| Crystal | System | Theory | Remark | Energy of the heaped or upright form less the flat-lying form [eV] |
|---|---|---|---|---|
| supported Ir6 cluster on SiO₂(101) in the α-cristobalite phase (NH₂ density 4.9 nm⁻²) | unreacted with the surface | HSE06+D3(BJ)//r2SCAN+rVV10 | the same calculation in r2SCAN+rVV10 missed its lab check; may include a change of the surface itself; the surface is metastable, as it has a lower form | -2.14 |
| 2-atom Ni cluster on the hydroxylated α-Al₂O₃(0001) surface (bridging OH density 15.3 nm⁻²) | unreacted with the surface | rev-vdW-DF2 | the same calculation in r2SCAN+rVV10 missed its lab check; may include a change of the surface itself | -0.41 |
| Re_3 on single-layer WSe₂ | unreacted with the surface | r2SCAN+rVV10 | this method missed its lab check; rests on an intact structure that is metastable against reacting with the surface; the flat form may be barely stable, or a saddle | -0.73 |
| cluster of 6 Co atoms on Ir(111) | unreacted with the surface | RPBE | the same calculation in r2SCAN+rVV10 missed its lab check; a larger cell may hold a lower, longer shape | 0.68 |